Computed values

The reaction Nb-O + H2 → Nb-H + H-O of one molecule with one Nb-O bond in amorphous Nb2O5 (at one 1.89 Å bond picked as typical, with the attacked Nb bonded to 7 O, and the leaving O to 2 Nb at an angle of 139° to the bond, before the molecule comes) was studied in r2SCAN+rVV10 (remark: a learned potential made the glass), where its Bader charge of the attacked Nb equals 2.85 e and its Bader charge of the leaving O equals -1.13 e.